DFT results

## CaPd2GeSi [I4mm], (100) surface, 4.2 Å film
GGA-PBEsol results
surface energy γ: 1.20 J m-2

## RuMoGe, (11-20) slab, ca. 8 Å thick, in the ordered crystal's own setting, outermost Ru sites occupied by Co
HSEsol results
vacuum work function: 4.64 eV